| crystal | case | method | remark | Fermi contact term for ¹¹⁵In [MHz] | ¹¹⁵In hyperfine coupling tensor principal component (smallest in magnitude) [MHz] | principal ¹¹⁵In hyperfine coupling constant of intermediate magnitude [MHz] | principal ¹¹⁵In hyperfine coupling constant of greatest magnitude [MHz] |
|---|---|---|---|---|---|---|---|
| amorphous InGaZnO4 (cooled at 3 K/ps) | In atom (neighbours O at 2.06, 2.14, 2.17, 2.25, 2.27 and 2.37 Å; nearest metal Zn at 2.96 Å; 5.86 Å from the defect) at an O vacancy holding one H (charge 0; as H on metal; the missing O was bonded to 3 Ga; nearest metals Ga at 1.7 Å, Ga at 1.9 Å, Ga at 2.2 Å, Ga at 3.0 Å and Zn at 3.4 Å) | r2SCAN | not checked against measurements; a learned potential made the glass; this method's Ga and In couplings were 30 to 70% too small in two measured radicals; the isotropic part lacks core polarization; this form is never the stable one in HSE06 | 49.1 | 45.8 | 46.2 | 55.2 |